Computed values

Co(0001) (clean surface), ordered monolayer of the carboxylic acid C12H24O3 (R-COOH → RCOO* + ½ H2, R = 11-hydroxyundecyl), 4.76 molecules per nm², 1 per cell / rev-vdW-DF2 (remark: this kind of calculation missed its lab check; such changes were mostly too negative) / coating-induced work function change: -2.22 eV